DFT results

With rMS-RPBEl, we obtain for tetragonal NiAu3 (space group #139) an avg. Fermi velocity vF of 5.345 10⁵ m/s.